First-principles data

| crystal | symmetry | functional | calculated direct band gap [eV] | calculated Eg^SOC [eV] | calculated SOC-corrected minimum direct gap [eV] |
|---|---|---|---|---|---|
| monoclinic BiAlP2O8 | C2/m, No. 12 | HSE06 hybrid DFT | 5.43 | 4.35 | 4.50 |